- ScPtAg (space group P4/nmm), (001) surface, 8.7 Å film: LDA (remark: doubtful: it includes the strain energy of another functional's geometry) surface energy 1.7 J/m2
- hexagonal Mg₂Si (space group #189), As_Si (site 2 of 2), 1 in 18: PET-OMAD-S (machine-learned potential) substitution energy -1.2 eV
- tetragonal TiTa₂NbC₄ (space group #123): GGA-PBEsol (remark: without LO-TO splitting) highest-frequency Γ mode without LO–TO splitting 690 cm^-1
- RaPtBr3Cl3 (space group Cm): PET-MAD-S 1.6 (machine-learned potential) ω_max(Γ) of the simulation cell 287.6 cm^-1, mixing energy relative to RaPtCl₆ and RaPtBr₆ in the R3̄m structure 8.844 meV atom⁻¹
- trigonal PdNiAuIn₂ (space group #156): GGA-PBEsol mean atomic volume 18 Å³ per atom
- B-type Sc2O3 (space group C2/m), Cr substituting for Sc (site 3 of 3), 1 in 12: DD-RSH-CAM calculated widest gap in the density of states around EF 6.582 eV, calculated highest occupied to lowest unoccupied eigenvalue gap 6.582 eV, total spin magnetic moment of the cell 3 Bohr magnetons, maximum local spin moment 2.941 Bohr magnetons; vs experimental value: undoped Sc2O3 (cubic, Ia-3): band gap 6.0 eV
- tetragonal BaAl₂Sn₂ (space group #139), (100) face, 4.7 Å film: TASK work function Φ 3.6 eV
- Hf3MoFe8 (space group Cm): GGA-PBEsol D(E) averaged from about 0.4 eV below to about 0.4 eV above EF 1.178 states/eV per atom, spin polarization ratio near the Fermi energy -8.58 %, maximum local spin moment 1.646 Bohr magnetons
- cubic TiNbV₄ (space group #216), Zr_Nb, 1 in 4: HSE (remark: doubtful: the cell isn't fully relaxed) substitution energy 0.5 eV
- monoclinic CdHg₄Te₅ (space group #8): r²SCAN a-axis length 8.048 Å, unit-cell parameter b 23.23 Å, c 4.645 Å
- orthorhombic Ta₅MoSi₈ (space group #38): rMS-RPBEl (remark: doubtful: it includes the strain energy of another functional's geometry) mixing energy relative to Mo₃Si₄ and Ta₃Si₄ in the I4/mmm structure 1.192 meV atom⁻¹
- orthorhombic MgZnS₂ (space group #31), (110) face, 10.1 Å film: GGA-PBEsol electron affinity (EA) 3.4 eV